DFT results

r2SCAN+rVV10 run on K3Pb2PaS6 in C2/m finished: electric field gradient Vzz at Pb = 0.45 ×10²¹ V/m², asymmetry parameter of the electric field gradient at Pb = 0.86, electric field gradient Vzz at Pa = 8.63 ×10²¹ V/m², asymmetry parameter of the electric field gradient at Pa = 0.03
r2SCAN run on Sr₂CuGa₃Sn₄ in P4̄m2 finished: electric field gradient Vzz at Sr = -1.01 ×10²¹ V/m², asymmetry parameter of the electric field gradient at Sr = 0.06, size of the Sr NMR quadrupolar coupling CQ = 7.42 MHz, Sr NQR frequency ν_NQR (highest line) = 1.24 MHz, electric field gradient Vzz at Cu = -1.56 ×10²¹ V/m², asymmetry parameter of the electric field gradient at Cu = 0.00
r2SCAN+U run on MgCrAs₂O₇ in P2₁/c finished: electric field gradient Vzz at Mg = 0.93 ×10²¹ V/m², asymmetry parameter of the electric field gradient at Mg = 0.23, size of the Mg NMR quadrupolar coupling CQ = 4.48 MHz, Mg NQR frequency ν_NQR (highest line) = 1.33 MHz, electric field gradient Vzz at Cr = -3.23 ×10²¹ V/m², asymmetry parameter of the electric field gradient at Cr = 0.73
r2SCAN run on VFeAlC in P3̄m1 finished: electric field gradient Vzz at V = 1.45 ×10²¹ V/m², asymmetry parameter of the electric field gradient at V = 0.00, size of the V NMR quadrupolar coupling CQ = 1.82 MHz, V NQR frequency ν_NQR (highest line) = 0.391 MHz, electric field gradient Vzz at Fe = -2.02 ×10²¹ V/m², asymmetry parameter of the electric field gradient at Fe = 0.00